Simulation summary

- rhombohedral Ni3C(01-12) on top of tetragonal Hf2Ge(211): r2SCAN+rVV10 ideal work of separation (W_sep) 4.19 J m-2, minimum distance across the interface d_min 2.29 Å, Φ(Ni3C) − Φ(Hf2Ge) 0.35 eV
- ErAu/Si(110) interface: r2SCAN meta-GGA interfacial energy γ 0.40 J m-2
- orthorhombic YCuS2(100) on top of monoclinic ZrO2(111): r2SCAN+rVV10 ideal work of separation (W_sep) 1.03 J m-2, minimum distance across the interface d_min 2.25 Å, interface dipole (ID) 0.75 eV
- orthorhombic NiGe(001) on top of cubic CaO(100): r2SCAN+rVV10 minimum distance across the interface d_min 1.92 Å, interface dipole (ID) 2.52 eV
- TiO2(100) [P4_2/mnm] on top of orthorhombic GeSe(100): r2SCAN+rVV10 ideal work of separation (W_sep) 0.31 J m-2, minimum distance across the interface d_min 2.80 Å, interface dipole (ID) 0.78 eV
- tetragonal ZnSnAs2(110) covered by tetragonal AlGaAs2(112) [zincblende (110)], lattice match 3: r2SCAN+rVV10 (remark: not checked against measurements) ΔE_v (AlGaAs2 relative to ZnSnAs2) -0.43 eV, ΔE_c (AlGaAs2 relative to ZnSnAs2) 0.67 eV
- LaAl0.5Lu0.5O3/Ba0.5Ca0.5SnO3 heterostructure (substrate: Ba0.5Ca0.5SnO3(001)): a dielectric-dependent hybrid with spin–orbit coupling (remark: this method failed a lab check: barrier for electrons) ΔE_c (Ba0.5Ca0.5SnO3 relative to LaAl0.5Lu0.5O3) -3.401 eV
- Ti3Ga on 6H-SiC(000-1): r2SCAN meta-GGA interfacial energy γ 0.32 J m-2
- P-4m2 InGaP2(100) [zincblende (110)] on Fm-3m CdO(100): r2SCAN+rVV10 ideal work of separation (W_sep) 0.82 J m-2, minimum distance across the interface d_min 2.20 Å, interface dipole (ID) 1.11 eV
- cubic Laves phase ZrW2(111) on top of trigonal La2O3(0001): r2SCAN+rVV10 minimum distance across the interface d_min 2.00 Å, interface dipole (ID) 2.87 eV
- cubic GeTe(110) covered by tetragonal InGaAs2(100) [zincblende (110)]: r2SCAN+rVV10 with HSE06 band edges ΔE_v (InGaAs2 relative to GeTe) -0.64 eV, ΔE_c (InGaAs2 relative to GeTe) -0.36 eV
- inverse perovskite Ti3InN(100) on top of CsCl-type TiTc(100): r2SCAN+rVV10 ideal work of separation (W_sep) 6.38 J m-2, minimum distance across the interface d_min 2.01 Å, Φ(Ti3InN) − Φ(TiTc) -0.37 eV
- tetragonal Nb4N5(100) on top of hexagonal Ru(10-10): r2SCAN+rVV10 ideal work of separation (W_sep) 3.44 J m-2, minimum distance across the interface d_min 2.01 Å, Φ(Nb4N5) − Φ(Ru) -1.67 eV
- face-centered cubic Ag(100) on top of tetragonal FeF2(001): r2SCAN+rVV10 minimum distance across the interface d_min 2.62 Å, interface dipole (ID) 0.65 eV
- amorphous GaScO3 on 4H-SiC: dielectric-dependent PBE0 (remark: a learned potential made the glass) theoretical band gap of the dielectric 5.433 eV
- largely disordered LuRh–a-HfO2 interface, with 4.5 interfacial O atoms per nm²: r2SCAN with HSE06 band edges (remark: a learned potential made the glass; doubtful) hole Schottky barrier 4.336 eV
- cubic LaAlO3(100) on top of orthorhombic Na2S5(011): r2SCAN+rVV10 ideal work of separation (W_sep) 0.90 J m-2, minimum distance across the interface d_min 2.44 Å, interface dipole (ID) -0.53 eV
- cubic CaF2(110) on top of orthorhombic Ag2GeO3(001): r2SCAN+rVV10 ideal work of separation (W_sep) 0.85 J m-2, minimum distance across the interface d_min 2.22 Å, interface dipole (ID) -1.20 eV
- tetragonal Hf3Si2(111) on top of orthorhombic RuP2(001): r2SCAN+rVV10 minimum distance across the interface d_min 2.28 Å, interface dipole (ID) -0.98 eV
- P42/mnm MoO2(100) on P21/m MoTe2(001): r2SCAN+rVV10 ideal work of separation (W_sep) 0.29 J m-2, minimum distance across the interface d_min 3.07 Å, Φ(MoO2) − Φ(MoTe2) 1.62 eV
- tetragonal BaTiO3(100) covered by tetragonal AgAlS2(101): r2SCAN+rVV10 with HSE06 band edges ΔE_v (AgAlS2 relative to BaTiO3) 2.23 eV, ΔE_c (AgAlS2 relative to BaTiO3) 2.14 eV
- Ni4B3/Si(111) interface: r2SCAN meta-GGA interfacial energy γ 0.62 J m-2
- F-43m ScNiSb(100) on P4/nmm SnO(001): r2SCAN+rVV10 ideal work of separation (W_sep) 0.98 J m-2, minimum distance across the interface d_min 2.52 Å, interface dipole (ID) -0.11 eV
- film of Rh(111) on GaPO4(01−12): r2SCAN+rVV10 (remark: this method failed a lab check: a work of adhesion's change between two substrates) separation work 1.13 J m-2, interfacial work of adhesion (bounded above by 2γ of the metal) 1.13 J m-2, equilibrium contact angle 125 deg
- P63/mmc CrSb(0001) on R-3m RbLuSe2(0001): r2SCAN+rVV10 (remark: this method failed a lab check: work of separation) ideal work of separation (W_sep) 0.43 J m-2
- P63/mmc Ti2AlC(0001) on Cmcm TlI(010): r2SCAN+rVV10 (remark: this method failed a lab check: work of separation) ideal work of separation (W_sep) 1.70 J m-2
- ZrAl3/InP(100) interface: r2SCAN meta-GGA interfacial energy γ 0.64 J m-2
- monoclinic Y2SiO5(11-1) on top of orthorhombic Sr2Si(010): r2SCAN+rVV10 ideal work of separation (W_sep) 1.49 J m-2, minimum distance across the interface d_min 2.47 Å, interface dipole (ID) -1.30 eV
- tetragonal NbPd3(112) on top of ferroelectric orthorhombic HfO2(210): r2SCAN+rVV10 (remark: this method failed a lab check: work of separation) ideal work of separation (W_sep) 2.23 J m-2
- film of Bi(0001) on LiAlO2(100): r2SCAN+rVV10 (remark: this method failed a lab check: a work of adhesion's change between two substrates) equilibrium contact angle 99 deg
- substitutional As on the Si site at the HfSi2(010)/Si(001) interface, 0.42×10¹⁴/cm²: r2SCAN meta-GGA (remark: an idealized interface; this method failed its lab check) electron Schottky barrier height shift, doped minus undoped -0.02 eV
- F-43m BeS(110) on F-43m InAs(110): r2SCAN+rVV10 ideal work of separation (W_sep) 0.27 J m-2, minimum distance across the interface d_min 2.38 Å, interface dipole (ID) 0.46 eV